DFT results

We ran DFT (r2SCAN) on Tm₂Fe₂Br (P6₃/mmc) and found that its modulus of rigidity is 32 GPa and its Young's modulus E is 83 GPa.
When MgMnAuTe6 (Pca21) is calculated with DFT (r2SCAN), the modulus of rigidity is 17 GPa and the Young's modulus E is 46 GPa.